{"formula": "Sc2AuTl", "sg": "P4/mmm", "xc": "DFT-PBEsol", "lowest optical phonon at the zone centre (negative if imaginary) [cm⁻¹]": 57.55}